DFT results

Zn3HgK2F12 [C2/m] | r²SCAN | net magnetic moment μ 0.1 Bohr magnetons per atom